| Formula | Symmetry | Method | Mean atomic volume [Å^3/atom] |
|---|---|---|---|
| trigonal Mo3TiC3N | P3m1 | MACE-MPA-0 (machine-learned potential) | 10.4 |